- CaMnGe2O6 [C2/c]: HSE06, on the structure from r2SCAN+U, of the electrons alone, at long wavelengths birefringence 0.048, refractive index 1.822
- La2O5Si [P21/c]: r2SCAN0, of the electrons alone, at long wavelengths birefringence 0.036, refractive index 1.823 [expt.: refractive index = 1.875 (at 589 nm, greatest principal value)]
- Cd2Mg2Se3Te [C2]: HSEsol, of the electrons alone, at long wavelengths birefringence 0.007, refractive index 2.317
- barium chromium rhenium oxide BaCrReO6 [P312]: HSE06, on the structure from r2SCAN, of the electrons alone, at long wavelengths birefringence 0.340, refractive index 2.061
- GaO3Si [P-31m]: r2SCANh, of the electrons alone, at long wavelengths birefringence 0.057, refractive index 1.790
- calcium zinc selenide CaZn4Se5 [P3m1]: HSE06, of the electrons alone, at long wavelengths birefringence 0.043, refractive index 2.343
- chalcopyrite As2CdSi [I-42d]: r2SCANh, of the electrons alone, at long wavelengths birefringence 0.020, refractive index 3.243
- ordered Cd0.5Zn0.5Te [I-42d]: HSEsol, of the electrons alone, at long wavelengths birefringence 0.016, refractive index 2.711
- BaGeMg3N4 [Cm]: r2SCANh, of the electrons alone, at long wavelengths birefringence 0.042, refractive index 2.296
- In10SnS14 [Pm]: r2SCAN, of the electrons alone, at long wavelengths birefringence 0.038, refractive index 2.774
- Zn2Sc2O5 [R3m]: HSE06, of the electrons alone, at long wavelengths birefringence 0.042, refractive index 1.939
- Sr2Fe2O5 [Ima2]: HSE06, on the structure from r2SCAN+U+rVV10, of the electrons alone, at long wavelengths birefringence 0.073, refractive index 2.090
- paraelectric LiO3Ta: B3LYP, of the electrons alone, at long wavelengths birefringence 0.080, refractive index 2.141 [expt.: LiO3Ta (R3c): size of the birefringence = 0.006 (single crystal, at 589 nm), refractive index = 2.1834 (single crystal, at 600 nm)]
- barium tin oxide Ba2Sn3O8 [C2/m]: r2SCANh, of the electrons alone, at long wavelengths birefringence 0.077, refractive index 1.843
- O5PSb [C2/c]: r2SCAN, of the electrons alone, at long wavelengths birefringence 0.058, refractive index 1.749
- MgNiO4Si olivine: HSE06, on the structure from r2SCAN+U, of the electrons alone, at long wavelengths birefringence 0.003, refractive index 1.764
- BeCu2SiTe4 [I-42m]: HSEsol, of the electrons alone, at long wavelengths birefringence 0.092, refractive index 2.991
- barium hafnium oxide BaHf15O31 [P1]: PBE0, of the electrons alone, at long wavelengths birefringence 0.054, refractive index 2.050
- Ba6Mo3O14 [P3]: HSE06, on the structure from r2SCAN+U, of the electrons alone, at long wavelengths birefringence 0.019, refractive index 1.878
- wolframite-type MnMoO4 [P2/c]: HSE06, on the structure from r2SCAN+U+rVV10, of the electrons alone, at long wavelengths birefringence 0.234, refractive index 2.395 [expt.: MnMoO4 (C2/m): refractive index = 2.11 (mean index, strongly birefringent)]
- scheelite-type GeO4Zr: PBE0, of the electrons alone, at long wavelengths birefringence 0.052, refractive index 2.061
- AgBHg2S4 [Pmn21]: r2SCANh, of the electrons alone, at long wavelengths birefringence 0.123, refractive index 2.701
- magnesium beryllium tin phosphide MgBeSn2P4 [I-4]: r2SCAN, of the electrons alone, at long wavelengths birefringence 0.007, refractive index 3.031
- marcasite-type As2Ru: HSE06, of the electrons alone, at long wavelengths birefringence 0.490, refractive index 4.061
- Ge2P4Sr3 [P21/c]: r2SCAN, of the electrons alone, at long wavelengths birefringence 0.251, refractive index 2.957
- Cd3SSe2 [Cc]: r2SCAN, of the electrons alone, at long wavelengths birefringence 0.003, refractive index 2.490
- BiSiTe3 [P-31m]: r2SCAN, of the electrons alone, at long wavelengths birefringence 0.868, refractive index 3.633
- rubidium thallium beryllium fluoride Rb3TlBe2F8 [P-3m1]: r2SCAN0, of the electrons alone, at long wavelengths birefringence 0.002, refractive index 1.434
- zinc gallium sulfide ZnGa2S4 [P-42m]: r2SCAN, of the electrons alone, at long wavelengths birefringence 0.023, refractive index 2.357
- Mg3ZnSe4 [Pmn21]: r2SCANh, of the electrons alone, at long wavelengths birefringence 0.021, refractive index 2.129
- bismuth oxide Bi4O7 [P-1]: HSE06, of the electrons alone, at long wavelengths birefringence 0.145, refractive index 2.329
- GaO4Sb [Cmmm]: r2SCANh, of the electrons alone, at long wavelengths birefringence 0.135, refractive index 1.967